[r²SCAN] InGaZnO4 (R3m) with Pb on 25% of the Ga sites (3.1×10²¹ cm⁻³), crystal with Ga and Zn in separate layers, periodic array of neutral dopants, at the undoped r2SCAN lattice, no spin-orbit coupling (remark: not checked against measurements; its carriers are neither clearly free nor bound; the conduction band edge is ill-defined): shift with doping of the lowest-lying state of the split conduction band minimum (CBM) = -0.942 eV, lowest-sublevel spectral weight of the split conduction band minimum (CBM) = 77 %, energy shift on doping of the second-lowest component of the split conduction band minimum = 1.501 eV, CB-edge spectral weight in the 2nd-lowest split level = 21 %
[TASK on r2SCAN geometries] β-Ga2O3:As (C2/m) with [As] = 1.6×10²¹ cm⁻³ (4.17% of the Ga sites), periodic array of neutral dopants, site beside 6 O, at the undoped r2SCAN lattice, site symmetry m, no spin-orbit coupling (remark: not checked against measurements; another form is close in energy, and other methods may prefer it; the conduction band edge is ill-defined): shift with doping of the lowest-lying state of the split conduction band minimum (CBM) = -2.377 eV, lowest-sublevel spectral weight of the split conduction band minimum (CBM) = 18 %, energy shift on doping of the second-lowest component of the split conduction band minimum = 0.323 eV, CB-edge spectral weight in the 2nd-lowest split level = 80 %
[TASK on r2SCAN geometries] bulk InSb (F-43m) in which 3.12% of the antimony sites are occupied by sulfur (impurity density 4.5×10²⁰ cm⁻³), periodic array of neutral dopants, at the undoped r2SCAN+rVV10 lattice, no spin-orbit coupling (remark: not checked against measurements): shift with doping of the lowest-lying state of the split conduction band minimum (CBM) = -0.216 eV, lowest-sublevel spectral weight of the split conduction band minimum (CBM) = 88 %, energy shift on doping of the second-lowest component of the split conduction band minimum = 0.573 eV, CB-edge spectral weight in the 2nd-lowest split level = 9 %
[TASK on r2SCAN geometries] GaAlAs2 (P-4m2) at a substitutional Mg doping level of 1.4×10²¹/cm³ (12.5% of Ga positions), ordered alloy, periodic array of neutral dopants, at the undoped r2SCAN lattice, no spin-orbit coupling (remark: not checked against measurements): shift with doping of the lowest-lying state of the split conduction band minimum (CBM) = 0.063 eV, lowest-sublevel spectral weight of the split conduction band minimum (CBM) = 49 %, energy shift on doping of the second-lowest component of the split conduction band minimum = 0.476 eV, CB-edge spectral weight in the 2nd-lowest split level = 35 %
[r²SCAN] bulk AlP (F-43m) in which 3.12% of the phosphorus sites are occupied by tellurium (impurity density 7.6×10²⁰ cm⁻³), periodic array of neutral dopants, at the undoped r2SCAN lattice, no spin-orbit coupling (remark: not checked against measurements): shift with doping of the lowest-lying state of the split conduction band minimum (CBM) = -0.197 eV, lowest-sublevel spectral weight of the split conduction band minimum (CBM) = 33 %, energy shift on doping of the second-lowest component of the split conduction band minimum = 0.012 eV, CB-edge spectral weight in the 2nd-lowest split level = 66 %
[r²SCAN] R3m InGaZnO4 with 11.1% of the Ga atoms replaced by Sb (1.4×10²¹ cm⁻³), crystal with Ga and Zn in separate layers, periodic array of neutral dopants, at the undoped r2SCAN lattice, site symmetry m, no spin-orbit coupling (remark: not checked against measurements; another form is close in energy, and other methods may prefer it; the conduction band edge is ill-defined): shift with doping of the lowest-lying state of the split conduction band minimum (CBM) = -0.708 eV, lowest-sublevel spectral weight of the split conduction band minimum (CBM) = 69 %, energy shift on doping of the second-lowest component of the split conduction band minimum = 0.961 eV, CB-edge spectral weight in the 2nd-lowest split level = 30 %
[HSE06 on r2SCAN+rVV10 geometries] 2H polytype of MoS2 (P63/mmc) with antimony replacing 6.25% of the sulfur (2.3×10²¹ dopant atoms per cm³), bulk layered crystal, periodic array of neutral dopants, at the undoped r2SCAN+rVV10 lattice, no spin-orbit coupling (remark: not checked against measurements; its carriers just fill a band of the ordered array, and might be free in a random alloy): doping-induced shift of the lowest level of the split conduction band edge (minority spin) = -0.021 eV, share of the minority-spin CBM spectral weight carried by the lowest split level = 56 %, shift of the second-lowest minority-spin CBM-derived level upon doping = 0.048 eV, 2nd-lowest E_c sublevel spectral weight (minority spin) = 20 %, shift on doping of the third-lowest level of the split conduction band edge (minority spin) = 0.143 eV, minority-spin spectral weight of the third-lowest split conduction-band-edge level = 15 %